AgCN [R3m], -0.5% biaxial strain in the (11-20) plane / LDA (remark: doubtful: it relaxed to a cell whose proportions differ from the given one's by over 8%) / calculated energy band gap 2.33 eV
ordered Sr<sub>2</sub>Zn<sub>0.5</sub>Cd<sub>0.5</sub>Ge<sub>2</sub>OS<sub>6</sub> [P-4, no. 81] / LDA / calculated energy band gap 2.30 eV
ordered Ga<sub>0.25</sub>Al<sub>0.75</sub>P<sub>0.5</sub>As<sub>0.5</sub> [Amm2, no. 38], biaxial ε<sub>∥</sub> = -0.8%, (010) plane / r²SCAN / calculated energy band gap 1.53 eV
hexagonal tricobalt nitride, biaxial ε<sub>∥</sub> = -0.8%, (10-10) plane / HSE06 / calculated energy band gap 0.00 eV
Ga<sub>2</sub>Ni<sub>3</sub>Sc [P6<sub>3</sub>/mmc, no. 194], uniaxial [0001] strain of -3%, laterally clamped / HISS+SOC / calculated energy band gap 0.00 eV
YCuSnS3 [P21/m] / DD-PBE0+SOC / calculated energy band gap 2.02 eV
zinc hydride [P4<sub>2</sub>/mnm, no. 136], lattice fixed to that of MgH<sub>2</sub> / r²SCAN / calculated energy band gap 0.88 eV
AgAlSTe [I2<sub>1</sub>2<sub>1</sub>2<sub>1</sub>, no. 24] / LDA / calculated energy band gap 0.88 eV
NbO<sub>6</sub>W<sub>2</sub> [P4<sub>2</sub>/mnm, no. 136] / HSE06 / calculated energy band gap 0.00 eV
δ′-Ti2N [I41/amd], +2.4% uniaxial strain along [001], other dimensions held / OFR2 / calculated energy band gap 0.00 eV
Hg<sub>3</sub>Pb<sub>2</sub>Rb<sub>2</sub>S<sub>8</sub> [P-1, no. 2] / optB88-vdW / calculated energy band gap 0.92 eV
Ag<sub>2</sub>P<sub>2</sub>Sn [P-3m1, no. 164] / HSE06 / calculated energy band gap 0.00 eV
BaCd<sub>2</sub>Se<sub>4</sub>Tl<sub>2</sub> [C2/m, no. 12] / HSE06 / calculated energy band gap 2.01 eV
BiCl<sub>4</sub>Cu<sub>2</sub>S<sub>2</sub>Sb [Amm2, no. 38] / r²SCAN / calculated energy band gap 0.63 eV
C2N2O6S2 [C2/c], at 3 GPa / RS-DDH / calculated energy band gap 6.82 eV
K2Cd2STeSe [Cm], +0.75% biaxial strain in the (001) plane / r²SCAN / calculated energy band gap 1.80 eV
C<sub>4</sub>H<sub>4</sub>Cl<sub>2</sub> [P-1, no. 2], P = 6 GPa / sX-LDA / calculated energy band gap 2.47 eV
zinc selenide [P6<sub>3</sub>/mmc, no. 194] / sX-LDA / calculated energy band gap 0.85 eV; vs observed: ZnSe (cubic, F-43m): band gap 2.67 eV (300 K)
Ca2V3O8 [C2/m], -0.75% biaxial strain in the (001) plane / HISS / calculated energy band gap 3.69 eV
As<sub>4</sub>Ga<sub>2</sub>MgSi [C2, no. 5] / LDA / calculated energy band gap 0.39 eV
C<sub>20</sub>H<sub>14</sub>N<sub>2</sub>S<sub>6</sub> [P2<sub>1</sub>/c, no. 14] / DD-RSH-CAM / calculated energy band gap 2.53 eV
γ-molybdenum monocarbide, +5.4% shear deformation between [0001] and [11-20] / TM / calculated energy band gap 0.00 eV; vs observed: unstrained MoC (phase not stated): band gap 0 eV (a metal, no gap)
AsC<sub>2</sub>Hf<sub>4</sub>S [P-6m2, no. 187], +1% [0001] uniaxial strain / r²SCAN / calculated energy band gap 0.00 eV
Ba2Ca2SbBiS [I4mm] / HSE06 / calculated energy band gap 1.08 eV
InNi<sub>3</sub>Sn<sub>3</sub> [Cm, no. 8], lattice fixed to that of Ni<sub>3</sub>PdSn<sub>3</sub> / r²SCAN / calculated energy band gap 0.00 eV
Ag<sub>2</sub>Cu<sub>4</sub>In<sub>3</sub>PdSn<sub>2</sub> [Pm, no. 6], +3% [001] uniaxial strain / HSE12s / calculated energy band gap 0.00 eV
Fe<sub>2</sub>SnZr [Fm-3m, no. 225] / HSEsol / calculated energy band gap 1.63 eV
ordered Ta<sub>0.5</sub>Nb<sub>0.5</sub>W<sub>0.5</sub>Mo<sub>0.5</sub> [F-43m, no. 216], +2.25% [001] uniaxial strain / HISS / calculated energy band gap 0.00 eV
sulfur [P3<sub>2</sub>21, no. 154], +4.5% (11-20) biaxial strain, out-of-plane dimension fixed / evGW@r2SCAN / calculated energy band gap 4.24 eV; vs observed: unstrained S (Fddd): band gap 2.65 eV (298 K)
MgCdZn2Se4 [I-42m] / HSE06 / calculated energy band gap 2.37 eV
Ag<sub>2</sub>SrTe<sub>2</sub> [C2/c, no. 15] / B1WC / calculated energy band gap 1.80 eV
Co<sub>2</sub>FeSn [P4/mmm, no. 123] / OFR2 / calculated energy band gap 0.00 eV